{"formula": "Ca2YSe3", "sg": "Immm", "xc": "r2SCAN+rVV10", "remark": "metallic, and in good metals electrons carry most of the heat", "bulk over shear modulus": 1.52, "longitudinal sound speed [km/s]": 5.16, "transverse sound speed [km/s]": 3.06, "mean sound speed [km/s]": 3.38, "Debye temperature [K]": 346, "minimum lattice thermal conductivity [W/(m K)]": 0.74}
{"formula": "F4 H1 O1 Rb1 Te1", "sg": "C2/c", "xc": "DFT-r2SCAN", "bulk over shear modulus": 2.10, "longitudinal sound speed [km/s]": 2.82, "transverse sound speed [km/s]": 1.52, "mean sound speed [km/s]": 1.70, "Debye temperature [K]": 199, "minimum lattice thermal conductivity [W/(m K)]": 0.50}
{"formula": "VCo4Al5", "sg": "P4/mmm", "xc": "DFT-r2SCAN", "remark": "metallic, and in good metals electrons carry most of the heat", "bulk over shear modulus": 1.33, "longitudinal sound speed [km/s]": 7.32, "transverse sound speed [km/s]": 4.49, "mean sound speed [km/s]": 4.96, "Debye temperature [K]": 644, "minimum lattice thermal conductivity [W/(m K)]": 1.7}
{"formula": "Br1 N1 O3", "sg": "P212121", "xc": "r2SCAN+rVV10", "bulk over shear modulus": 2.63, "longitudinal sound speed [km/s]": 2.71, "transverse sound speed [km/s]": 1.36, "mean sound speed [km/s]": 1.53, "Debye temperature [K]": 184, "minimum lattice thermal conductivity [W/(m K)]": 0.49}
{"formula": "Ba8Pd3Pt", "sg": "R-3m", "xc": "r2SCAN+rVV10", "remark": "metallic, and in good metals electrons carry most of the heat", "bulk over shear modulus": 2.20, "longitudinal sound speed [km/s]": 2.14, "transverse sound speed [km/s]": 1.14, "mean sound speed [km/s]": 1.27, "Debye temperature [K]": 107, "minimum lattice thermal conductivity [W/(m K)]": 0.20}
{"formula": "As4 Cr1 La2 Rh3", "sg": "P-4m2", "xc": "DFT-r2SCAN", "remark": "metallic, and in good metals electrons carry most of the heat", "bulk over shear modulus": 2.40, "longitudinal sound speed [km/s]": 4.82, "transverse sound speed [km/s]": 2.49, "mean sound speed [km/s]": 2.79, "Debye temperature [K]": 312, "minimum lattice thermal conductivity [W/(m K)]": 0.77}
{"formula": "Bi1 La1 O6 Sr2", "sg": "R-3", "xc": "DFT-r2SCAN", "bulk over shear modulus": 2.22, "longitudinal sound speed [km/s]": 5.25, "transverse sound speed [km/s]": 2.78, "mean sound speed [km/s]": 3.11, "Debye temperature [K]": 366, "minimum lattice thermal conductivity [W/(m K)]": 0.94}
{"formula": "Ba2 Ce1 Nb1 O6", "sg": "C2/m", "xc": "r2SCAN+U", "bulk over shear modulus": 2.92, "longitudinal sound speed [km/s]": 5.54, "transverse sound speed [km/s]": 2.69, "mean sound speed [km/s]": 3.02, "Debye temperature [K]": 357, "minimum lattice thermal conductivity [W/(m K)]": 0.96}
{"formula": "CH5ClNO3PZn", "sg": "P21/c", "xc": "r2SCAN+rVV10", "bulk over shear modulus": 2.39, "longitudinal sound speed [km/s]": 4.59, "transverse sound speed [km/s]": 2.38, "mean sound speed [km/s]": 2.66, "Debye temperature [K]": 358, "minimum lattice thermal conductivity [W/(m K)]": 1.1}
{"formula": "Ca3 Ge13 Ir4", "sg": "Pm-3n", "xc": "DFT-r2SCAN", "remark": "metallic, and in good metals electrons carry most of the heat", "bulk over shear modulus": 1.76, "longitudinal sound speed [km/s]": 4.80, "transverse sound speed [km/s]": 2.73, "mean sound speed [km/s]": 3.04, "Debye temperature [K]": 342, "minimum lattice thermal conductivity [W/(m K)]": 0.82}
{"formula": "Cr1 Ge2 Zr1", "sg": "Pbam", "xc": "DFT-r2SCAN", "remark": "metallic, and in good metals electrons carry most of the heat", "bulk over shear modulus": 1.28, "longitudinal sound speed [km/s]": 5.61, "transverse sound speed [km/s]": 3.47, "mean sound speed [km/s]": 3.83, "Debye temperature [K]": 447, "minimum lattice thermal conductivity [W/(m K)]": 1.1}
{"formula": "Nb1 Se2 Sn1", "sg": "P-6m2", "xc": "DFT-r2SCAN", "remark": "metallic, and in good metals electrons carry most of the heat", "bulk over shear modulus": 2.43, "longitudinal sound speed [km/s]": 3.94, "transverse sound speed [km/s]": 2.03, "mean sound speed [km/s]": 2.27, "Debye temperature [K]": 236, "minimum lattice thermal conductivity [W/(m K)]": 0.54}